DFT results

1. ordered MoS1.5Se0.5 (#156), applied [11-20]–[0001] shear of +3.6%: PBE+D3(BJ) average nearest-neighbor distance ⟨d_NN⟩ 2.419 Å, shortest bond length from Mo to its first coordination sphere 2.395 Å, distance from molybdenum to the furthest atom in its first coordination sphere 2.518 Å